Calculated properties

wz-GaN:Ca,Ti with 16.7% Ca and 16.7% Ti as percentages of all cation sites, (0001) film, +2% biaxial strain, one Ga32Ca8Ti8N48 SQS
functional: r2SCAN
remark: not checked against measurements
longitudinal bulk acoustic wave velocity along the c axis, open circuit: 6.82 km/s

wurtzite AlN with Mg on 25% of the cation sites and Si on 25% of the cation sites, stress-free, one quasi-random Al24Mg12Si12N48 cell
functional: r2SCAN+rVV10
longitudinal bulk acoustic wave velocity along the c axis, open circuit: 10.63 km/s

wz-Al0.67Sc0.33N with a cation-site Y concentration of 16.7%, (0001) film, +3% biaxial strain, one Al24Sc16Y8N48 SQS
functional: LDA
remark: not checked against measurements
longitudinal bulk acoustic wave velocity along the c axis, open circuit: 7.04 km/s

Ti-doped wurtzite Al0.75Sc0.25N with Ti on 12.5% of cation sites and charge-compensating vacancies on 4.17% of cation sites, fully relaxed, single Al28Sc12Ti6N48 SQS
functional: PBEsol
longitudinal bulk acoustic wave velocity along the c axis, open circuit: 7.85 km/s

wz-Al0.67Sc0.33N:Zn,Si with 8.33% Zn and 8.33% Si as percentages of all cation sites, fully relaxed, single Al24Sc16Si4Zn4N48 SQS
functional: LDA
longitudinal bulk acoustic wave velocity along the c axis, open circuit: 8.18 km/s

wz-GaN:Li,Si with 8.33% Li and 16.7% Si as percentages of all cation sites, fully relaxed, single Ga36Si8Li4N48 SQS
functional: HSE06
remark: not checked against measurements
longitudinal bulk acoustic wave velocity along the c axis, open circuit: 8.45 km/s

wz-AlN with a cation-site Y concentration of 8.33%, (0001) film, +1% biaxial strain, one Al44Y4N48 SQS
functional: LDA
remark: not checked against measurements
longitudinal bulk acoustic wave velocity along the c axis, open circuit: 9.75 km/s

wz-BeO with a cation-site Mg concentration of 50%, fully relaxed, single Be24Mg24O48 SQS
functional: r2SCAN+rVV10
remark: not checked against measurements
longitudinal bulk acoustic wave velocity along the c axis, open circuit: 9.12 km/s

wz-AlN:Zn,Si with 16.7% Zn and 16.7% Si as percentages of all cation sites, (0001) film, -2% biaxial strain, one Al32Zn8Si8N48 SQS
functional: r2SCAN+rVV10
remark: not checked against measurements
longitudinal bulk acoustic wave velocity along the c axis, open circuit: 10.73 km/s

wz-AlN with a cation-site B concentration of 4.17%, fully relaxed, single Al46B2N48 SQS
functional: r2SCAN
longitudinal bulk acoustic wave velocity along the c axis, open circuit: 11.26 km/s

Na-substituted wurtzite ZnO, 4.17% on cation sites, with 2.08% of O sites vacant to compensate, fully relaxed, single Zn46Na2O47 SQS
functional: PBEsol
remark: not checked against measurements
longitudinal bulk acoustic wave velocity along the c axis, open circuit: 6.10 km/s

wz-AlN:Ga,Gd with 8.33% Ga and 8.33% Gd as percentages of all cation sites, fully relaxed, single Al40Ga4Gd4N48 SQS
functional: PBEsol
longitudinal bulk acoustic wave velocity along the c axis, open circuit: 9.02 km/s

wurtzite Al0.75Sc0.25N with Si on 6.25% of the cation sites and compensating vacancies on 2.08% of the cation sites, (0001) film at -3% biaxial strain, one quasi-random Al32Sc12Si3N48 cell
functional: r2SCAN
remark: not checked against measurements
longitudinal bulk acoustic wave velocity along the c axis, open circuit: 9.85 km/s

wz-GaN:Mg,Ta with 33.3% Mg and 16.7% Ta as percentages of all cation sites, fully relaxed, single Ga24Mg16Ta8N48 SQS
functional: PBEsol
remark: not checked against measurements
longitudinal bulk acoustic wave velocity along the c axis, open circuit: 6.01 km/s

wz-Al0.67Sc0.33N with a cation-site La concentration of 4.17%, fully relaxed, single Al30Sc16La2N48 SQS
functional: HSE06
longitudinal bulk acoustic wave velocity along the c axis, open circuit: 8.38 km/s

wz-GaN with a cation-site B concentration of 2.08%, fully relaxed, single Ga47BN48 SQS
functional: r2SCAN
remark: not checked against measurements
longitudinal bulk acoustic wave velocity along the c axis, open circuit: 8.19 km/s

wz-ZnO with a cation-site Mg concentration of 33.3%, fully relaxed, single Zn32Mg16O48 SQS
functional: r2SCAN
remark: not checked against measurements
longitudinal bulk acoustic wave velocity along the c axis, open circuit: 6.85 km/s

AlN in the wurtzite structure with 25% Mg and 25% Zr cation substitution and sequential dopant filling of adjacent basal planes, relaxed lattice, Al24Mg12Zr12N48 simulation cell
functional: r2SCAN
longitudinal bulk acoustic wave velocity along the c axis, open circuit: 8.20 km/s

wz-AlN:Mg,Ta with 8.33% Mg and 4.17% Ta as percentages of all cation sites, fully relaxed, single Al42Mg4Ta2N48 SQS
functional: HSE06
longitudinal bulk acoustic wave velocity along the c axis, open circuit: 9.88 km/s

wz-GaN:Be,Si with 8.33% Be and 8.33% Si as percentages of all cation sites, fully relaxed, single Ga40Be4Si4N48 SQS
functional: PBEsol
remark: not checked against measurements
longitudinal bulk acoustic wave velocity along the c axis, open circuit: 8.19 km/s

wz-GaN with a cation-site Sc concentration of 41.7%, (0001) film, -3% biaxial strain, one Ga28Sc20N48 SQS
functional: LDA
remark: not checked against measurements
longitudinal bulk acoustic wave velocity along the c axis, open circuit: 7.52 km/s

wz-GaN with a cation-site Gd concentration of 33.3%, (0001) film, -3% biaxial strain, one Ga32Gd16N48 SQS
functional: r2SCAN
remark: not checked against measurements
longitudinal bulk acoustic wave velocity along the c axis, open circuit: 6.15 km/s

wurtzite AlN with C and O substituting for 4.17% and 4.17% of the anions, respectively, relaxed lattice, Al48C2N44O2 simulation cell
functional: LDA
longitudinal bulk acoustic wave velocity along the c axis, open circuit: 10.78 km/s

wz-Al0.67Sc0.33N:Ca,Si with 4.17% Ca and 4.17% Si as percentages of all cation sites, fully relaxed, single Al28Sc16Si2Ca2N48 SQS
functional: r2SCAN+rVV10
longitudinal bulk acoustic wave velocity along the c axis, open circuit: 8.72 km/s

wz-AlN with a cation-site Sc concentration of 25%, (0001) film, +2% biaxial strain, one Al36Sc12N48 SQS
functional: PBEsol
remark: not checked against measurements
longitudinal bulk acoustic wave velocity along the c axis, open circuit: 8.64 km/s

wz-AlN with a cation-site Gd concentration of 25%, fully relaxed, single Al36Gd12N48 SQS
functional: LDA
longitudinal bulk acoustic wave velocity along the c axis, open circuit: 7.53 km/s

wz-AlN with a cation-site Fe concentration of 4.17%, fully relaxed, single Al46Fe2N48 SQS
functional: PBEsol
longitudinal bulk acoustic wave velocity along the c axis, open circuit: 10.59 km/s

wz-AlN:Zn,Zr with 16.7% Zn and 16.7% Zr as percentages of all cation sites, fully relaxed, single Al32Zn8Zr8N48 SQS
functional: r2SCAN
longitudinal bulk acoustic wave velocity along the c axis, open circuit: 8.40 km/s

wz-Al0.75Sc0.25N with a cation-site Ga concentration of 16.7%, (0001) film, +2% biaxial strain, one Al28Sc12Ga8N48 SQS
functional: PBEsol
remark: not checked against measurements
longitudinal bulk acoustic wave velocity along the c axis, open circuit: 8.18 km/s

wurtzite-phase AlN in which 12.5% of the cations are replaced by magnesium and 12.5% by hafnium, with the substituents filling entire cation columns along the polar axis, relaxed lattice, Al36Mg6Hf6N48 simulation cell
functional: HSE06
longitudinal bulk acoustic wave velocity along the c axis, open circuit: 8.56 km/s

wz-Al0.75Sc0.25N:Zn,Zr with 4.17% Zn and 4.17% Zr as percentages of all cation sites, fully relaxed, single Al32Sc12Zr2Zn2N48 SQS
functional: HSE06
longitudinal bulk acoustic wave velocity along the c axis, open circuit: 8.79 km/s

wurtzite AlN with Ca on 16.7% of the cation sites and Si on 16.7% of the cation sites, (0001) film at +3% biaxial strain, one quasi-random Al32Ca8Si8N48 cell
functional: r2SCAN+rVV10
remark: not checked against measurements
longitudinal bulk acoustic wave velocity along the c axis, open circuit: 9.46 km/s